Relaxed structures from a DFT study of these cases:
- a (111) superlattice of perovskite BaTiO3 and CaTiO3; 2 and 2 cation planes in turn, stress-free
- perovskite CaTiO3; stress-free

They can include metastable forms, forms that only their symmetry keeps from distorting, and reference structures, such as a clean host or a free molecule. Many lattices were held, and may come from another functional. Learned potentials proposed many of the starting structures, and made any amorphous part.

A crystal, started in the perovskite structure (4 Ba, 4 Ca, 24 O and 8 Ti atoms), relaxed in PBEsol with the lattice free:
40
Lattice="3.906 -3.9057 0 3.9282 3.9279 7.8341 -3.9057 -3.9055 7.8117" pbc="T T T"
Ti 1.905 -2.039 1.888
O 0.048 -1.888 1.911
O 1.928 -3.896 2.04
O 3.994 -1.951 2.104
Ca 3.837 -0.107 3.82
O -1.85 -2.017 3.937
Ba 0.02 -0.018 3.91
O 1.993 -1.823 3.977
O 3.998 -1.649 5.722
O 0.048 -5.793 5.816
Ti -2.001 -2.039 5.794
Ti 1.957 1.919 5.846
O -1.978 -3.896 5.945
O 2.121 -3.856 5.882
Ti 1.968 -1.976 5.857
O 0.088 -1.951 6.01
O 3.969 1.721 6.122
O 1.832 0.054 6.185
Ca -0.069 -0.107 7.726
Ca 3.814 -0.13 7.704
O -1.849 -5.922 7.843
Ba 0.02 -3.923 7.815
Ba 3.931 3.892 7.82
O 1.993 -5.728 7.883
O 2.296 -2.111 7.887
O 5.666 -1.711 7.858
O 0.092 -1.649 9.627
O 2.234 0.025 9.555
Ti 1.905 1.867 9.7
O -1.785 -3.856 9.788
Ti -1.938 -1.976 9.763
Ti 1.957 -1.987 9.752
O 3.969 -2.184 10.028
O 1.833 -3.852 10.09
Ca -0.091 -0.129 11.609
Ba 3.931 -0.013 11.726
O -1.61 -2.111 11.793
O 1.76 -1.711 11.764
O 2.234 -3.881 13.461
Ti 1.906 -2.038 13.606

A crystal, started in the perovskite structure (4 Ba, 4 Ca, 24 O and 8 Ti atoms), relaxed in r2SCAN+rVV10 with the lattice free:
40
Lattice="3.9162 -3.916 0 3.9257 3.9254 7.8422 -3.9159 -3.9157 7.8324" pbc="T T T"
O 2.047 -2.028 0.03
Ti 1.913 -2.042 1.896
O 0.047 -1.908 1.91
O 1.927 -3.908 2.03
O 4.001 -1.957 2.099
Ca 3.86 -0.094 3.843
O -1.869 -2.027 3.946
Ba 0.02 -0.019 3.919
O 1.997 -1.839 3.984
O 4.001 -1.672 5.739
O 0.047 -5.824 5.826
Ti -2.004 -2.042 5.812
O -1.989 -3.908 5.946
O 2.116 -3.87 5.897
Ti 1.972 -1.982 5.871
Ti 1.954 1.915 5.853
O 0.084 -1.957 6.015
O 3.968 1.718 6.109
O 1.84 0.046 6.182
Ca 3.835 -0.119 7.735
Ba 0.02 -3.934 7.835
Ca -0.056 -0.094 7.759
Ba 3.932 3.894 7.832
O 1.997 -5.754 7.9
O 2.283 -2.115 7.9
O 5.672 -1.745 7.868
O 2.21 0.013 9.572
O 0.085 -1.672 9.655
Ti 1.899 1.861 9.715
O -1.8 -3.87 9.813
Ti -1.944 -1.982 9.788
Ti 1.954 -2 9.769
O 3.968 -2.198 10.026
O 1.84 -3.87 10.098
Ca -0.081 -0.119 11.651
Ba 3.932 -0.022 11.748
O -1.633 -2.115 11.816
O 1.756 -1.745 11.784
O 2.21 -3.902 13.488
Ti 1.9 -2.055 13.631

A crystal, started in the perovskite structure (4 Ba, 4 Ca, 24 O and 8 Ti atoms), relaxed in LDA with the lattice free:
40
Lattice="3.8697 -3.8697 0 3.874 3.874 7.744 -3.8694 -3.8693 7.7393" pbc="T T T"
Ti 1.898 -2.009 1.882
O 0.037 -1.877 1.885
O 1.902 -3.871 2.014
O 3.943 -1.942 2.076
Ca 3.805 -0.102 3.789
O -1.839 -2.005 3.89
O 1.965 -1.815 3.926
Ba 0.02 -0.018 3.873
O 3.943 -1.634 5.648
O 0.037 -5.747 5.755
O 2.093 -3.834 5.818
Ti -1.971 -2.009 5.751
Ti 1.956 -1.951 5.809
Ti 1.936 1.899 5.789
O -1.967 -3.871 5.883
O 0.073 -1.942 5.946
O 1.795 0.035 6.127
O 3.909 1.677 6.054
Ca 3.78 -0.127 7.633
Ba 0.02 -3.888 7.742
Ca -0.064 -0.102 7.659
Ba 3.881 3.844 7.735
O -1.839 -5.875 7.76
O 1.965 -5.684 7.796
O 2.274 -2.112 7.796
O 5.584 -1.707 7.762
O 2.201 0.002 9.438
O 0.073 -1.634 9.518
Ti 1.881 1.844 9.604
O -1.777 -3.834 9.688
Ti -1.913 -1.951 9.679
Ti 1.936 -1.971 9.659
O 3.909 -2.193 9.924
O 1.795 -3.834 9.996
Ca -0.089 -0.127 11.503
O 1.715 -1.707 11.632
Ba 3.882 -0.026 11.605
O -1.596 -2.112 11.666
O 2.201 -3.868 13.307
Ti 1.881 -2.026 13.474
